Simulation summary

Rh (space group Fm-3m), suspended (110)-oriented film, 1.21 nm in thickness,, slab of 9 atomic layers, ordered Cl adlayer (9.8 atoms/nm²) on the top surface
functional: PBEsol on rescaled r²SCAN geometries
remark: this method missed its lab check on elements' work functions
WF (avg. of top and bottom faces): 4.91 eV

adlayer of HfCp on Si-terminated HfSi(210) (axes b < c < a), slab cell with a surface area of 1.07 nm²
functional: rev-vdW-DF2
remark: a forced packing, past saturation
electron work function at a surface coverage of 5.6 nm⁻²: 3.37 eV
average Bader charge per adsorbate at a coverage of 5.6 nm⁻²: 0.13 e

tungsten carbide (WC) (space group P-6m2), suspended (0001)-oriented film, 4.12 nm in thickness,, 29 atomic planes, top and bottom surfaces terminated by tungsten
functional: PBEsol on rescaled r²SCAN geometries
remark: this method missed its lab check on elements' work functions
WF: 5.03 eV

RuAl intermetallic (space group Pm-3m), unsupported Ø 1.2 nm nanowire with [110] axial orientation, made, 36 atoms/cell, cell formula Al18Ru18
functional: PBEsol on rescaled r²SCAN geometries
remark: this method missed its lab check on elements' work functions
WF: 4.35 eV

initially bare c-TaN(100), with 1.3 N per nm² each exchanged for 3 Cl, 0.77 nm² slab cell
functional: rev-vdW-DF2//r²SCAN+rVV10
remark: r2SCAN+rVV10's magnetism here may be an artefact; the starting surface has a lower form
φ: 5.17 eV
shift in work function (ΔΦ) caused by the surface modification: 1.66 eV

an adlayer of PF3 on Ni(111), 0.85 nm² cell
functional: rev-vdW-DF2
remark: at best metastable in rev-vdW-DF2; a forced packing, past saturation
electron work function at a surface coverage of 7.1 nm⁻²: 5.97 eV
average Bader charge per adsorbate at a coverage of 7.1 nm⁻²: -0.07 e

adlayer of MoCp on Mo(110), slab cell with a surface area of 1.12 nm²
functional: rev-vdW-DF2
remark: lies above a mixture of thinner and denser layers in rev-vdW-DF2
electron work function at a surface coverage of 1.8 nm⁻²: 3.90 eV
average Bader charge per adsorbate at a coverage of 1.8 nm⁻²: -0.36 e

Fe(100) substrate with a pseudomorphic Co coating, coverage of 1 monolayer
functional: r²SCAN+rVV10
work function (WF): 4.08 eV
shortest distance between the first layer and substrate Fe atoms: 2.37 Å
QTAIM (Bader) charge per atom of the first layer: -0.13 e
magnitude of the topmost atomic layer's Hirshfeld magnetic moment per atom (spin only): 2.01 μB
Ed − EF of the surface layer: -1.51 eV

CHC adsorbed on Si/Ti-terminated Ti5Si3(0001), slab cell with a surface area of 1.44 nm²
functional: rev-vdW-DF2
remark: the program warned about an electronic state
electron work function at a surface coverage of 0.7 nm⁻²: 4.55 eV
average Bader charge per adsorbate at a coverage of 0.7 nm⁻²: -1.93 e
electron work function at a surface coverage of 2.8 nm⁻²: 4.48 eV
average Bader charge per adsorbate at a coverage of 2.8 nm⁻²: -1.98 e
electron work function at a surface coverage of 3.5 nm⁻²: 4.38 eV
electron work function at a surface coverage of 5.6 nm⁻²: 4.25 eV

Pt (space group Fm-3m), suspended (100)-oriented film, 1.76 nm in thickness,, 9 monolayers
functional: RPBE on rescaled PBEsol geometries
remark: this method missed its lab check on elements' work functions
WF: 5.50 eV

single Ir atom on freestanding pristine monolayer 1H-NbS2, adatom at its adsorption site, supercell with 48 sheet atoms
functional: rev-vdW-DF2
Φ (atom side): 5.97 eV

Si-terminated tetragonal WSi2(112) with an adlayer of Cl atoms, slab cell with a surface area of 1.24 nm²
functional: rev-vdW-DF2
remark: the surface itself rearranges; may be far too high, as forms that rebuild the surface were set aside
electron work function at a surface coverage of 12.9 nm⁻²: 5.56 eV
average Bader charge per adsorbate at a coverage of 12.9 nm⁻²: -0.69 e
electron work function at a surface coverage of 14.5 nm⁻²: 6.19 eV
average Bader charge per adsorbate at a coverage of 14.5 nm⁻²: -0.74 e

Ta(100) substrate with a pseudomorphic Pt coating, coverage of 1 monolayer
functional: r²SCAN+rVV10
work function (WF): 4.90 eV
shortest distance between the first layer and substrate Ta atoms: 2.68 Å
QTAIM (Bader) charge per atom of the first layer: -1.06 e
magnitude of the topmost atomic layer's Hirshfeld magnetic moment per atom (spin only): 0.00 μB
Ed − EF of the surface layer: -3.08 eV

Ir(111) substrate with a pseudomorphic Fe coating, 2-monolayer film
functional: r²SCAN+rVV10
work function (WF): 4.57 eV
shortest distance between the first layer and substrate Ir atoms: 2.60 Å
QTAIM (Bader) charge per atom of the first layer: 0.34 e
magnitude of the topmost atomic layer's Hirshfeld magnetic moment per atom (spin only): 3.06 μB
Ed − EF of the surface layer: -1.42 eV

bare W(110) following hydrogen adsorption, 3.5 × 10¹⁴ cm⁻² H added, 0.85 nm² slab cell
functional: RPBE//r²SCAN+rVV10
remark: r2SCAN+rVV10 missed its lab check on level shifts
φ: 4.57 eV
shift in work function (ΔΦ) caused by the surface modification: -0.08 eV

W(100) substrate with a pseudomorphic Os coating, coverage of 1 monolayer
functional: r²SCAN+rVV10
remark: the slab's magnetism may be an artefact
work function (WF): 4.64 eV
shortest distance between the first layer and substrate W atoms: 2.56 Å
QTAIM (Bader) charge per atom of the first layer: -0.78 e
magnitude of the topmost atomic layer's Hirshfeld magnetic moment per atom (spin only): 0.02 μB
Ed − EF of the surface layer: -1.66 eV

Cp adlayer on silicon-terminated NbSi2(10-12), slab cell with a surface area of 2.05 nm²
functional: rev-vdW-DF2
remark: lies above a mixture of thinner and denser layers in rev-vdW-DF2
electron work function at a surface coverage of 4.9 nm⁻²: 4.08 eV
average Bader charge per adsorbate at a coverage of 4.9 nm⁻²: -0.79 e

initially clean NiAl(110) after adsorption of 17.3 Cl atoms per nm², 0.92 nm² slab cell
functional: r²SCAN+rVV10
remark: a rebuilt layer, which a real surface needn't reach; this method missed its lab check on level shifts
φ: 6.42 eV
shift in work function (ΔΦ) caused by the surface modification: 1.54 eV

bare (0001) face of cobalt, inhibitor layer of aniline (bound by aniline → C6H6N* + ½ H2), lateral cell area 1.47 nm², 0.7 molecules per square nanometre
functional: r²SCAN+rVV10
E_vac − EF: 4.20 eV

Ru(0001) slab with a BH adsorbate layer, slab cell with a surface area of 1.02 nm²
functional: rev-vdW-DF2
electron work function at a surface coverage of 21.6 nm⁻²: 4.85 eV
average Bader charge per adsorbate at a coverage of 21.6 nm⁻²: 0.07 e
electron work function at a surface coverage of 23.6 nm⁻²: 4.47 eV
average Bader charge per adsorbate at a coverage of 23.6 nm⁻²: 0.01 e

adsorbed layer of CH3O on Si-terminated C54-TiSi2(111), slab cell with a surface area of 1.36 nm²
functional: rev-vdW-DF2
remark: the surface itself rearranges
electron work function at a surface coverage of 2.9 nm⁻²: 3.90 eV
average Bader charge per adsorbate at a coverage of 2.9 nm⁻²: -0.82 e
electron work function at a surface coverage of 5.9 nm⁻²: 3.43 eV
average Bader charge per adsorbate at a coverage of 5.9 nm⁻²: -0.82 e
electron work function at a surface coverage of 7.3 nm⁻²: 2.85 eV
average Bader charge per adsorbate at a coverage of 7.3 nm⁻²: -0.84 e

Ni2Si (space group Pnma), free-standing 0.18 nm thick (010) film, 1 atomic layer
functional: PBEsol on rescaled r²SCAN geometries
remark: this method missed its lab check on elements' work functions
WF: 5.24 eV

CoAl intermetallic (space group Pm-3m), suspended (110)-oriented film, 1.2 nm in thickness,, slab of 6 atomic layers, ordered F adlayer (8.9 atoms/nm²) on the top surface
functional: r²SCAN on rescaled PBEsol geometries
remark: this method missed its lab check on elements' work functions
WF (avg. of top and bottom faces): 5.00 eV

C2H5 adsorbed on Al/Rh-terminated RhAl(110), slab cell with a surface area of 1.01 nm²
functional: rev-vdW-DF2
remark: a forced packing, past saturation
electron work function at a surface coverage of 9.9 nm⁻²: 3.98 eV
average Bader charge per adsorbate at a coverage of 9.9 nm⁻²: -0.40 e

nickel silicide (NiSi2) (space group Fm-3m), suspended (111)-oriented film, 0.62 nm in thickness,, 6 atomic layers thick, terminated on each side by Si 0.78 Å above the next Ni plane before relaxation, ordered top-side H adsorption at 8×10¹⁴ atoms/cm²
functional: PBEsol on rescaled r²SCAN geometries
remark: this method missed its lab check on elements' work functions
WF (avg. of top and bottom faces): 4.94 eV

an adlayer of atomic I on Al-terminated Al3Ta(110), 1.4 nm² cell
functional: rev-vdW-DF2
electron work function at a surface coverage of 6.5 nm⁻²: 5.19 eV
average Bader charge per adsorbate at a coverage of 6.5 nm⁻²: -0.64 e

single Al atom on freestanding pristine monolayer TiS2 in the 1T phase, adatom at its adsorption site, supercell with 48 sheet atoms
functional: r²SCAN+rVV10
Φ (atom side): 5.31 eV

an adlayer of TaCp on Si-terminated TaSi2(10-12), 2.04 nm² cell
functional: rev-vdW-DF2
remark: a forced packing, past saturation
electron work function at a surface coverage of 3.9 nm⁻²: 3.58 eV
average Bader charge per adsorbate at a coverage of 3.9 nm⁻²: 0.44 e

Fe(100) substrate with a pseudomorphic Re coating, 3-monolayer film
functional: r²SCAN+rVV10
work function (WF): 4.72 eV
shortest distance between the first layer and substrate Fe atoms: 2.53 Å
QTAIM (Bader) charge per atom of the first layer: -0.14 e
magnitude of the topmost atomic layer's Hirshfeld magnetic moment per atom (spin only): 0.01 μB
Ed − EF of the surface layer: -0.73 eV

an adlayer of C2H4 on Ir(211), 1.09 nm² cell
functional: rev-vdW-DF2
electron work function at a surface coverage of 0.9 nm⁻²: 5.13 eV
average Bader charge per adsorbate at a coverage of 0.9 nm⁻²: -0.10 e
electron work function at a surface coverage of 1.8 nm⁻²: 4.82 eV
average Bader charge per adsorbate at a coverage of 1.8 nm⁻²: -0.12 e
electron work function at a surface coverage of 2.7 nm⁻²: 4.57 eV
average Bader charge per adsorbate at a coverage of 2.7 nm⁻²: -0.14 e

Pt(111) substrate with a pseudomorphic Nb coating, coverage of 1 monolayer
functional: r²SCAN+rVV10
remark: the slab's magnetism may be an artefact
work function (WF): 4.98 eV
shortest distance between the first layer and substrate Pt atoms: 2.74 Å
QTAIM (Bader) charge per atom of the first layer: 0.47 e
magnitude of the topmost atomic layer's Hirshfeld magnetic moment per atom (spin only): 0.25 μB
Ed − EF of the surface layer: 0.72 eV

ZrN (space group Fm-3m), free-standing 0.46 nm thick (100) film, 2 atomic layers
functional: PBEsol on rescaled r²SCAN geometries
remark: this method missed its lab check on elements' work functions
WF: 2.64 eV